Simulation summary

LiOsBi2O6 in R3; r²SCAN; largest on-site spin moment: 2.071 Bohr magnetons
CoOF in #92, ↑↑↓↓ spin order; mTASK; largest on-site spin moment: 2.964 Bohr magnetons
C14H8Fe2N6O4S4 in #2, under an applied pressure of 6 GPa; SCAN; largest on-site spin moment: 2.636 Bohr magnetons
GdBi2O4Cl in #123, -3% equibiaxial strain in (001), other strain components zero; AM05+U; largest on-site spin moment: 6.856 Bohr magnetons
GdCuF6 in R-3m, on the lattice of LaCuF6; GGA-PBEsol; largest on-site spin moment: 6.810 Bohr magnetons
CsScMnI6 in P312, +3% biaxial strain in the (0001) plane; WC; largest on-site spin moment: 4.413 Bohr magnetons
InCrFCl2 in #123, 120-degree spiral spin configuration; r²SCAN; largest on-site spin moment: 3.082 Bohr magnetons; energy relative to the ferromagnetically initialized state: 2.515 meV per Cr atom
BaYb2NiO5 in Immm, +0.75% uniaxial strain along [001]; r²SCAN (remark: 4f moments left out); largest on-site spin moment: 1.641 Bohr magnetons; strain energy: 0.415 meV/atom; applied uniaxial stress (σ > 0 for tension): 1.500 GPa
CoCu3 in #129; GGA-PBEsol (remark: doubtful); largest on-site spin moment: 1.480 Bohr magnetons
MgMn4S4Te in #119; MS2; largest on-site spin moment: 4.429 Bohr magnetons
Cs2MoF5 in #123; MS1; largest on-site spin moment: 2.538 Bohr magnetons
C16H24Cl4CuN2 in #5; N12; largest on-site spin moment: 0.453 Bohr magnetons
NiAsO2 in #1, spins antiparallel between neighbouring (110) planes; HSE06; largest on-site spin moment: 1.672 Bohr magnetons
VSn3Se8 in P-3m1, -2.25% biaxial strain in the (0001) plane; HSE06+D3(BJ); largest on-site spin moment: 1.437 Bohr magnetons
TiMoReS6 in P3m1, on the lattice of TiMoReSe6; HISS (remark: doubtful); largest on-site spin moment: 0.032 Bohr magnetons
Mg2MnSe3 in #44; LDA; largest on-site spin moment: 4.068 Bohr magnetons; MCA energy (positive for easy-axis anisotropy): -0.016 meV/atom; MAE per unit volume (positive for easy-axis anisotropy): -0.102 MJ/m³; atomic orbital magnetic moment (most magnetic element): 0.015 Bohr magnetons
FrKMnF5 in #47, sheared by +5.4% between the [001] and [100] axes; GGA-PBEsol; largest on-site spin moment: 3.278 Bohr magnetons; strain energy: 2.467 meV/atom; shearing stress (τ): 0.751 GPa
Ba2ScFeO6 in #225; GGA-PBEsol; largest on-site spin moment: 2.212 Bohr magnetons
NiVO4 in #13; HSE06; largest on-site spin moment: 0.957 Bohr magnetons
MgMnSe2 in #123; HSE06 (remark: not the ground state); largest on-site spin moment: 4.680 Bohr magnetons
HfZrMoTiO8 in #16, +1.6% strain along the [010] axis, no transverse cell relaxation; GGA-PBEsol; largest on-site spin moment: 1.101 Bohr magnetons; strain energy: 2.903 meV/atom; applied uniaxial stress (σ > 0 for tension): 5.403 GPa
SrCrO2 in #123, (100) biaxial strain, ε = +1%; r²SCAN; largest on-site spin moment: 3.376 Bohr magnetons; strain energy: 1.871 meV/atom; mean in-plane stress σ∥ (positive = tensile): 2.430 GPa
NaTbO2 in #12, ordering with P2/m symmetry, 50% of pairs unlike; HSE06; largest on-site spin moment: 5.881 Bohr magnetons
cubic K2ReCl6; WC (remark: not the ground state); largest on-site spin moment: 1.973 Bohr magnetons; median photon energy of the optical transitions: 7.978 eV; vs experiment: ordered moment = 2.6 μB (for Re, 4.2 K)
Sn2Cr3Se8 in #12; HSE06; largest on-site spin moment: 3.170 Bohr magnetons
Mn2CP2O2 in #12; HSE06; largest on-site spin moment: 3.996 Bohr magnetons
Zr2VNi4Si4 in #44; HSE06; largest on-site spin moment: 1.791 Bohr magnetons
Sr3CoPtO6 in #167; GGA-PBEsol; largest on-site spin moment: 2.455 Bohr magnetons
VPt2S3Se3 in Cm; rev-vdW-DF2; largest on-site spin moment: 0.988 Bohr magnetons
CuGeF6 in #2; GGA-PBEsol; largest on-site spin moment: 0.742 Bohr magnetons
Sr3MgFe2O9 in #164, (0001) biaxial strain, ε = -1.5%; PBEsol+U; largest on-site spin moment: 3.044 Bohr magnetons
CrSeBr in #12, spin-parallel state; LDA; largest on-site spin moment: 2.894 Bohr magnetons